DFT results

formula & symmetry & case & measured & theory & result \\
\hline
AlIn₃O₆ & R3̄, no. 148 & ordered R3 structure with 12% unlike-atom pairs & - & r2SCAN meta-GGA & density 6.627 g/cm³; mean distance to the nearest neighbour 2.031 Å; lattice constant a 5.304 Å; lattice constant c 28.84 Å \\
IrNiGe & Amm2 & - & - & GGA-PBE & density 13.05 g/cm³; mean distance to the nearest neighbour 2.390 Å; lattice constant a 3.761 Å; lattice constant b 10.56 Å; lattice constant c 6.222 Å; mean distance from the Ir site to its first shell of neighbours 2.753 Å \\
ZrNbSi₂ & Pmmm, no. 47 & - & - & GGA-PBEsol & density 6.066 g/cm³; mean distance to the nearest neighbour 2.657 Å; lattice constant a 3.705 Å; lattice constant b 3.808 Å; lattice constant c 4.662 Å; mean distance from the Zr site to its 12 nearest neighbours 2.881 Å \\
CsSrFe₄As₄ & C2/m, no. 12 & - & - & GGA-PBEsol & density 6.367 g/cm³; mean distance to the nearest neighbour 2.506 Å; lattice constant b 3.792 Å; lattice constant c 7.577 Å; β of the conventional cell 105.2 °; mean distance from the Cs site to its 20 nearest neighbours 3.664 Å \\
HgPb & P6̄m2, no. 187 & - & - & GGA-PBEsol & density 12.67 g/cm³; mean distance to the nearest neighbour 3.292 Å; lattice constant a 3.423 Å; lattice constant c 5.267 Å; mean distance from the Hg site to its 12 nearest neighbours 3.357 Å \\
YAl₂InN₄ & I4̄m2, no. 119 & - & - & GGA-PBEsol & density 5.851 g/cm³; mean distance to the nearest neighbour 2.033 Å; lattice constant a 4.559 Å; lattice constant c 8.569 Å; mean distance from the Al site to its 6 nearest neighbours 2.174 Å \\
InBN₂ & P3m1, no. 156 & - & - & r2SCAN meta-GGA & density 6.067 g/cm³; mean distance to the nearest neighbour 1.762 Å; lattice constant a 3.053 Å; lattice constant c 20.84 Å; mean distance from the In site to its 4 nearest neighbours 2.069 Å \\
SrHgPbSe3 & P-6 & - & - & GGA-PBE & density 5.114 g/cm³; mean distance to the nearest neighbour 2.917 Å; lattice constant a 7.556 Å; lattice constant c 4.809 Å; mean distance from the Sr site to its 6 nearest neighbours 3.134 Å \\
AgPbLaTeO6 & F-43m & - & - & r2SCAN meta-GGA & density 7.868 g/cm³; mean distance to the nearest neighbour 2.150 Å; lattice constant a 8.301 Å; mean distance from the Pb site to its 12 nearest neighbours 2.939 Å \\
TiGe₃O₈ & Immm, no. 71 & - & - & GGA-PBEsol & density 5.622 g/cm³; mean distance to the nearest neighbour 1.894 Å; lattice constant a 5.821 Å; lattice constant b 6.305 Å; lattice constant c 6.338 Å; mean distance from the Ti site to its 6 nearest neighbours 1.941 Å \\
B3 AlSb & - & - & density 4.26 g/cm³ (300 K), a = 6.136 Å (sphalerite, 298 K) & GGA-PBEsol & density 4.236 g/cm³; mean distance to the nearest neighbour 2.665 Å; lattice constant a 6.156 Å; shortest distance from Al to another atom 2.665 Å \\
In₂GaPSb₂ & P3m1, no. 156 & - & - & GGA-PBEsol & density 5.388 g/cm³; mean distance to the nearest neighbour 2.609 Å; lattice constant a 4.362 Å; lattice constant c 10.73 Å; mean distance from the P site to its 4 nearest neighbours 2.607 Å \\
Pb₂Hg₂Se₃Te & Pm, no. 6 & - & - & GGA-PBEsol & density 7.882 g/cm³; mean distance to the nearest neighbour 2.724 Å; lattice constant a 7.507 Å; lattice constant b 4.352 Å; lattice constant c 8.000 Å; β of the conventional cell 108.0 ° \\
PtNi₂RuAl₂ & P4mm, no. 99 & - & - & GGA-PBE & density 9.977 g/cm³; mean distance to the nearest neighbour 2.524 Å; lattice constant a 2.844 Å; mean distance from the Ru site to its 14 nearest neighbours 2.816 Å \\
Mg3WS6 & Fm-3m & - & - & r2SCAN meta-GGA & density 3.470 g/cm³; mean distance to the nearest neighbour 2.551 Å; lattice constant a 9.509 Å; mean distance from the Mg site to its first shell of neighbours 3.173 Å \\
HfGeSi₂O₈ & Cmm2, no. 35 & - & - & GGA-PBEsol & density 6.443 g/cm³; mean distance to the nearest neighbour 1.821 Å; lattice constant a 6.128 Å; lattice constant b 6.322 Å; lattice constant c 5.792 Å; mean distance from the Hf site to its 6 nearest neighbours 2.028 Å \\
zinc-blende AlAs & F-43m & -2% biaxial strain in the (001) plane & unstrained AlAs (zincblende, F-43m): density 3.76 g/cm³ (calculated from lattice parameter) & GGA-PBE & density 3.673 g/cm³; mean distance to the nearest neighbour 2.465 Å; shortest distance from Al to its first shell of neighbours 2.465 Å; longest distance from Al to its first shell of neighbours 2.465 Å; strain normal to the (001) plane 1.854 % \\
NbMoSe2Te2 & P3m1 & - & - & PBE+D3(BJ) & density 7.414 g/cm³; mean distance to the nearest neighbour 2.627 Å; lattice constant a 3.456 Å; lattice constant c 13.03 Å; mean distance from the Mo site to its 6 nearest neighbours 2.636 Å \\
Zr2Ta2TiSe10 & P3m1 & - & - & rev-vdW-DF2 & density 6.674 g/cm³; mean distance to the nearest neighbour 2.632 Å; lattice constant a 3.594 Å; lattice constant c 30.74 Å; mean distance from the Zr site to its 6 nearest neighbours 2.668 Å \\
GaAl & R3̄m, no. 166 & - & - & GGA-PBE & density 4.610 g/cm³; mean distance to the nearest neighbour 2.882 Å; lattice constant a 2.938 Å; lattice constant c 13.98 Å; mean distance from the Ga site to its 12 nearest neighbours 2.910 Å \\
LaScTa2O8 & P2 & - & - & GGA-PBE & density 7.097 g/cm³; mean distance to the nearest neighbour 1.992 Å; lattice constant a 5.122 Å; lattice constant b 5.800 Å; lattice constant c 5.320 Å; β of the conventional cell 94.03 ° \\
Zn₂GaIn₃O₈ & Cm, no. 8 & - & - & GGA-PBE & density 6.252 g/cm³; mean distance to the nearest neighbour 2.026 Å; lattice constant a 17.73 Å; lattice constant b 3.416 Å; lattice constant c 5.937 Å; β of the conventional cell 96.24 ° \\
alpha-Zr & - & - & density 6.506 g/cm³ (hexagonal, 293 K), a = 3.23, c = 5.15 Å (α, hcp, phase stable below 840 C) & GGA-PBEsol & density 6.770 g/cm³; mean distance to the nearest neighbour 3.148 Å; lattice constant a 3.178 Å; lattice constant c 5.116 Å; mean distance from the Zr site to its 12 nearest neighbours 3.163 Å \\
NbTa2Al6 & C222 & - & - & r2SCAN meta-GGA & density 6.840 g/cm³; mean distance to the nearest neighbour 2.708 Å; lattice constant a 4.965 Å; lattice constant b 8.694 Å; lattice constant c 6.937 Å; mean distance from the Ta site to its 10 nearest neighbours 2.817 Å \\